Compound & Symmetry & System & Method & Remark & Result \\
\hline
Ta$_2$W$_3$Mo$_2$ intermetallic & R$\bar{3}$m & - & PBEsol+DMFT & - & largest lasting moment of a d shell in the paramagnet 0.053 μB; largest instantaneous moment of a d shell 1.710 μB; mass enhancement of the quasiparticles 1.022 \\
La$_6$GeAs$_3$S$_2$ & P$\bar{1}$ & point defect Ge$_{i}^{0}$, pure-element reservoirs, 36-atom supercell & HSE06 hybrid DFT & doubtful: it includes the strain energy of another functional's geometry & defect formation energy 1.56 eV \\
Ir$_7$Rh intermetallic & Fm$\bar{3}$m & point defect V$_{Rh}^{0}$, 32-atom supercell & r²SCAN+SOC & - & density of states within about 0.4 eV of the Fermi level 1.025 states/eV per atom \\
magnesium copper indium telluride MgCuInTe$_3$ & Cm & - & HSE03 & - & theoretical band gap 1.22 eV \\
Pt2Se3Te & P2/m & neutral Te vacancy, 24-atom cell & r²SCAN+rVV10 & - & density of states within about 0.4 eV of the Fermi level 0.303 states/eV per atom \\
titanium aluminum oxide Ti$_6$Al$_2$O & P$\bar{3}$m1 & (10$\bar{1}$0) surface plane, 9.9 Å thick layer & SCAN & - & work function 4.13 eV \\
LaTeO$_4$F & C2/m & point defect V$_{O}^{0}$ (site 1 of 3), 28-atom supercell & mTASK & - & theoretical widest gap near the Fermi level 4.189 eV; theoretical gap between filled and empty levels 4.189 eV \\
Ag$_2$ZnSiO$_4$ & I$\bar{4}$ & - & DFT (PBEsol) & - & theoretical band gap 0.26 eV \\
Ni3AuInBi & P3m1 & - & HSE06 hybrid DFT & - & density of states within about 0.4 eV of the Fermi level 0.354 states/eV per atom \\
Co$_5$NiAl$_6$ intermetallic & Immm & - & DFT (PBEsol) & - & net moment 0.06 μB/atom \\
URu2Si2(100) surface & I4/mmm & 8.2 Å slab & HSE06 hybrid DFT & not the ground state; doubtful & work function 4.45 eV \\
CV$_2$ & P$\bar{3}$m1 & point defect Au$_{V}$, 1/18 substitution & DFT (PBEsol) & - & density of states within about 0.4 eV of the Fermi level 0.590 states/eV per atom \\
Ca$_2$PtAu intermetallic & P2$_1$/m & - & SCAN+rVV10 & doubtful: it includes the strain energy of another functional's geometry & energy of formation -1.00 eV/atom \\
scandium molybdenum oxide ScMoO$_2$ & R$\bar{3}$m & (11$\bar{2}$0) surface plane, 10.6 Å thick layer & GAM & doubtful: the cells may differ in a second way, such as a distortion that only some of them made, so their differences needn't come from the stated change & density of states within about 0.2 eV of the Fermi level 0.445 states/eV per atom \\
In$_6$PSb$_5$ & Cm & point defect V$_{In}^{0}$ (site 5 of 6), pure-element reservoirs, 36-atom supercell & HSE06 hybrid DFT & doubtful: it includes the strain energy of another functional's geometry & defect formation energy 3.30 eV \\
V$_4$W$_3$Cr intermetallic & P4/mmm & (1 1 0) surface plane, 10.7 Å thick layer & r2SCAN meta-GGA & - & work function 4.85 eV \\
gadolinium manganese silicide GdMn$_2$Si$_2$ & I4/mmm & (1 0 0) surface plane, 7.7 Å thick layer & HSE06 hybrid DFT & doubtful & work function 4.11 eV \\
Sr$_2$IrGa$_2$ intermetallic & C2/m & (0 1 0) surface plane, 8.7 Å thick layer & HSE06 hybrid DFT & doubtful: it includes the strain energy of another functional's geometry & surface energy 0.78 J/m2 \\
RhCo$_2$ intermetallic & P4/nmm & (1 0 0) surface plane, 6.5 Å thick layer & optPBE-vdW & - & net moment 1.21 μB/atom \\
Mo2V2S5Se3 & P1 & - & DFT-LDA & - & density of states within about 0.4 eV of the Fermi level 0.580 states/eV per atom \\
CsTl2NbTe4 & I-42m & - & SevenNet-l3i5 (machine-learned potential) & without LO-TO splitting & top optical phonon 257 cm-1 \\
SrAg$_2$GeS$_4$ & I222 & - & DFT (PBEsol) & - & median energy of the optical transitions 4.957 eV \\
PdPtNi3 & Pm & - & EAM (force field) & - & volume 12.4 Å³/atom \\
TaMoRh$_3$Co$_3$ intermetallic & P$\bar{6}$m2 & point defect V$_{Co}^{0}$, 24-atom supercell & PBEsol+DMFT & - & largest lasting moment of a d shell in the paramagnet 0.513 μB; largest instantaneous moment of a d shell 1.814 μB \\